Simulation summary

oxygen interstitial close to the amorphous Al₂O₃/amorphous InGaZnO₄ interface, d = 1.5 Å from interface 1 into a-InGaZnO₄, bonding: 1 O (q = +2), 1 Al + 1 Ga (q = -2) by HSE06 hybrid DFT (remark: one site in one model; a metastable level; the glass itself may hold the carrier; includes a wider rearrangement of the stack; not converged with the cell's size; this method missed its lab check) → ε(+1/0) − E_VBM, a-InGaZnO₄ 1.88 eV, Ec − E(+1/0), amorphous InGaZnO₄ 0.75 eV, ε(+1/0) − E_VBM, a-Al₂O₃ 1.47 eV, Ec − E(+1/0), amorphous Al₂O₃ 3.96 eV
O vacancy with added N near the amorphous SiO₂/amorphous InGaZnO₄ interface, at a depth of 2.2 Å in amorphous InGaZnO₄ from interface 1 by HISS (remark: one site in one model; a metastable level in HSE06; the same calculation in HSE06 missed its lab check) → ε(0/-1) − E_VBM, a-InGaZnO₄ 2.33 eV
a-HfO₂/a-InGaZnO₄ interface with a nearby oxygen vacancy, 0.9 Å deep in the a-InGaZnO₄ layer measured from interface 2, bonded to 2 Ga and 1 Hf by TASK (remark: one site in one model; one charge is only metastable; the glass itself may hold the carrier; a nearby site is lower; a lower state of another sort isn't counted; a lower structure may be missing; the same calculation in HSE06 missed its lab check) → ε(+2/0) − E_VBM, a-InGaZnO₄ 2.97 eV